Simulation summary

- CsCo2P2 (space group I4/mmm), -1.6% uniaxial strain along [001]: PET-OMat-S (machine-learned potential) volume 20.0 Å³/atom
- LiSeAsS (space group Pm): GGA-PBEsol (remark: without LO-TO splitting) top optical phonon 394 cm-1